Computed values

- CdOsCl6 (R-3): PBEsol net spin moment 0.25 Bohr magnetons per atom
- MnPtFeSn (F-43m), at 4 GPa: PBEsol net spin moment 1.27 Bohr magnetons per atom
- orthorhombic Mn3Pt4Ni (Cmmm), ε_[100] = +2.4%, uniaxial: r2SCAN net spin moment 0.00 Bohr magnetons per atom
- orthorhombic IrIn2BiO8 (Cmmm): PBEsol+SOC net spin moment 0.09 Bohr magnetons per atom
- rhombohedral GdPtAl4Ge2 (R-3m): HSE06 net spin moment 0.89 Bohr magnetons per atom
- rhombohedral Rh4CoSi2 (R-3m), FM configuration: PBEsol net spin moment 0.33 Bohr magnetons per atom
- Sr3NiSb2O9 (P-3m1): optB88-vdW net spin moment 0.13 Bohr magnetons per atom
- monoclinic TiZrVTe6 (Cm), +0.8% equibiaxial strain in (001): r2SCAN net spin moment 0.20 Bohr magnetons per atom